{"compound": "Be-doped antipolar orthorhombic Pbca HfO₂ with 3.12% Be on the cation sites and 1.56% charge-compensating O vacancies on the O sites", "system": "polar-phase (111) in-plane lattice, ε∥ = +2%, this phase in its lowest-energy epitaxial orientation, single quasirandom Hf₃₁BeO₆₃ supercell", "method": "r2SCAN+rVV10", "effective coordination number of Be": 3.0, "average bond length of Be [Å]": 1.576, "effective coordination number of Hf": 6.7, "average bond length of Hf [Å]": 2.143, "effective coordination number of O": 3.3, "average bond length of O [Å]": 2.118}
{"compound": "GaN", "space_group": "P63mc", "system": "ordered alloy with B on 1 of 8 Ga sites, wurtzite structure, neutral Ga7BN8 cell of symmetry P3m1, in tension along [0001], other stresses relaxed", "method": "GGA-PBEsol", "true tensile stress at 9.4% strain [GPa]": 28.1, "true tensile stress at 9.7% strain [GPa]": 27.2, "true tensile stress at 10% strain [GPa]": 22.6}
{"compound": "clean monoclinic HfO₂(001) slab", "system": "C atom (bonded to 3 C, and to Hf of the surface) of intact adsorbed Ru(EtCp)2, adsorbed at an areal density of 0.95/nm²", "method": "r2SCAN+rVV10", "remark": "the surface is metastable, as it has a lower form; partly dissociated, with a bond stretched by over 18%; a bond of the surface opens", "shortest C-C bond distance [Å]": 1.40, "maximum C–C bond length [Å]": 1.50, "interatomic distance of the C-Hf bond (adsorbate to substrate) [Å]": 2.74, "height h above the top non-H atom of the adsorbate-free slab [Å]": 1.9}
{"compound": "metathesis reaction GaH(CH₃)₂ + SiH₄ → GaH₂(CH₃) + SiH₃CH₃ in the gas phase", "method": "r2SCAN-D4//ωB97X-D3(BJ)", "remark": "not checked against measurements", "activation enthalpy at 298 K relative to the separated reactants on the singlet surface [kJ mol⁻¹]": 97.1}
{"compound": "vapor-phase conversion of ReCl₅ to Re((CH₃)₃CNH)Cl₄ by protonolysis with (CH₃)₃CNH₂ (byproduct HCl)", "method": "PBE0-D3(BJ)//ωB97X-D3(BJ)", "remark": "the same calculation in ωB97M-V missed its lab check on transition metals' reaction enthalpies; strong spin-orbit coupling is left out", "ΔrH(298 K) [kJ mol⁻¹]": -59.7}
{"compound": "non-crystalline Ga-Zn oxide of metal composition Ga:Zn = 2:1", "system": "Ga atom (bonded to 4 O; 3.67 Å from the defect) at an O vacancy holding two H (charge +2; as one H on metal and a hydroxyl; the missing O was bonded to 2 Ga and 1 Zn; nearest metals Ga at 1.8 Å, Ga at 1.9 Å, Zn at 3.2 Å, Ga at 3.4 Å and Ga at 3.5 Å)", "method": "HSE06 on r2SCAN geometries", "remark": "such values missed their lab check; a learned potential made the glass", "quadrupole interaction constant C_Q of the ⁷¹Ga nucleus [MHz]": -16.8}
{"compound": "[Pb(C₄H₅O₆)(H₂O)₄]⁺ dissolved in water", "system": "roughly square pyramidal, singlet, ligand bound by 1 carboxyl O, protonated at alcohol O ×2 and carboxyl O; ligand, in any protonation state: L-tartrate", "method": "ωB97M-V/SMD//B3LYP-D4 with no outer waters", "E_HOMO [eV]": -10.320, "lowest virtual orbital energy εL (possibly a diffuse state) [eV]": 0.539, "continuum-model energy of solvation [kJ mol⁻¹]": -440.6, "electric dipole moment with respect to the center of mass [D]": 20.26}
{"compound": "elementary step cyclo[CH₂CH₂CH₂CH₂CH₂]* → cyclo[CH₂CH₂CH₂CH₂CH]* + H* on tetragonal MoSi₂(110) with mixed Mo/Si termination", "method": "rev-vdW-DF2", "remark": "this method missed its lab check", "transition-state energy relative to the adsorbed reactant [eV]": 0.97, "TS energy vs. gas-phase reactant [eV]": 0.34}